Computed values

At the RPBE//rev-vdW-DF2 level, C2H2 adsorbed on TiN(100) exposing both N and Ti atoms (remark: the same calculation in rev-vdW-DF2 missed its lab check) shows an energy of adsorption (negative = exothermic) of 0.01 eV and an E_f (vs. CH4(g), H2(g)) of 4.55 eV.
According to ωB97M-V//ωB97X-D3(BJ), the BiCl⁺ + O + 2e⁻ channel in electron ionization of gaseous BiOCl (remark: not checked against measurements) has a thermochemical threshold at 0 K of 11.43 eV.